Simulation summary

We ran r²SCAN + Landauer transport on B at the (114)[1-10] Σ9 STGB of fcc Ir (interstitial, 3.19 solute atoms/nm²) (remark: this method missed its lab check on pure metals' clean boundaries; a lower structure may exist; may not be converged) and found that its specific resistance added to the clean boundary's is -0.018 fΩ m², its specific resistance is 0.532 fΩ m², its mean electron reflection probability is 52.2 % and its Landauer conductance per area is 0.9805 ×10¹⁵ S/m².

We ran r²SCAN + Landauer transport on Ru at the Σ7 (321)[-111] symmetric tilt grain boundary in fcc Cu (substituting for Cu, 1.05 solute atoms per nm²) (remark: this method missed its lab check on pure metals' clean boundaries; what a magnetic solute adds depends strongly on the functional; the functionals differ on the solute's moment; may not be converged) and found that its specific resistance added to the clean boundary's is 0.164 fΩ m², its specific resistance is 0.321 fΩ m², its mean electron reflection probability is 26.8 % and its Landauer conductance per area is 0.8371 ×10¹⁵ S/m².

We ran PBEsol with spin–orbit coupling + Landauer transport on Ta at the Σ3 (112)[1-10] symmetric tilt grain boundary (coherent twin) in bcc W (substituting for W, 1.36 solute atoms per nm²) (remark: the same calculation in r2SCAN missed its lab check on pure metals' clean boundaries; the solute hardly binds there; the solute's site lies off the boundary plane; may not be converged) and found that its specific resistance added to the clean boundary's is 0.040 fΩ m², its specific resistance is 1.23 fΩ m², its mean electron reflection probability is 49.0 % and its Landauer conductance per area is 0.3989 ×10¹⁵ S/m².

We ran PBEsol + Landauer transport on Mo substituting for Al at the Σ3 (111)[1-10] symmetric tilt grain boundary in CsCl-type NiAl (3.52 solute atoms per nm²) (remark: the same calculation in r2SCAN missed its lab check on pure metals' clean boundaries; may not be converged) and found that its specific resistance added to the clean boundary's is 0.402 fΩ m², its specific resistance is 1.08 fΩ m², its mean electron reflection probability is 54.0 % and its Landauer conductance per area is 0.4990 ×10¹⁵ S/m².

When scandium at the symmetric [001] tilt boundary Σ13 (510) of bcc molybdenum (replacing Mo, 3.95 solute atoms per nm²) is calculated with LAK + Landauer transport (remark: the same calculation in r2SCAN missed its lab check on pure metals' clean boundaries; may not be converged), the specific resistance added to the clean boundary's is 0.35 fΩ m², the specific resistance is 0.975 fΩ m², the mean electron reflection probability is 53.8 % and the Landauer conductance per area is 0.5519 ×10¹⁵ S/m².

When substitutional Mg on Al sites at the Σ3 (111)[1-10] STGB in CsCl-structured RuAl (boundary loaded with 3.24 solute atoms per nm²) is calculated with PBEsol + Landauer transport (remark: the same calculation in r2SCAN missed its lab check on pure metals' clean boundaries; may not be converged), the specific resistance added to the clean boundary's is -0.23 fΩ m², the specific resistance is 1.27 fΩ m², the mean electron reflection probability is 63.8 % and the Landauer conductance per area is 0.5022 ×10¹⁵ S/m².

When Si at the Σ3(111)[1-10] coherent twin boundary in fcc Al (replacing Al, 1.21 solute atoms per nm²) is calculated with LAK + Landauer transport (remark: the same calculation in r2SCAN missed its lab check on pure metals' clean boundaries; the solute hardly binds there; the solute's site lies off the boundary plane; may not be converged), the specific resistance added to the clean boundary's is 0.038 fΩ m², the specific resistance is 0.172 fΩ m², the mean electron reflection probability is 19.1 % and the Landauer conductance per area is 1.110 ×10¹⁵ S/m².

When Ni substituting for Al at the Σ5 (310)[001] symmetric tilt grain boundary in θ-CuAl2 (boundary loaded with 1.1 solute atoms per nm²) is calculated with PBEsol + Landauer transport (remark: the same calculation in r2SCAN missed its lab check on pure metals' clean boundaries; may include another fault beside the boundary; may not be converged), the specific resistance added to the clean boundary's is 0.075 fΩ m², the specific resistance is 0.522 fΩ m², the mean electron reflection probability is 33.3 % and the Landauer conductance per area is 0.6380 ×10¹⁵ S/m².